Calculated properties

An O atom (neighbours Zn at 1.96 Å (which has 4 O), Zn at 2.03 Å (4 O), In at 2.19 Å (6 O), In at 2.23 Å (6 O); 2.58 Å from the defect) at an O vacancy (charge +2; the missing O was bonded to 1 Ga and 2 Zn; nearest metals Zn at 2.2 Å, Ga at 2.5 Å, Zn at 2.8 Å, Ga at 3.1 Å and Ga at 3.5 Å) in amorphous InGaZnO4 was studied in r²SCAN ΔSCF (remark: not checked against measurements; a learned potential made the glass; without the cell's charged background, about 0.2 eV higher per unit of positive charge), where its core-electron binding energy shift ΔCEBE of O 1s from the O mean in the defect-free film equals -0.14 eV.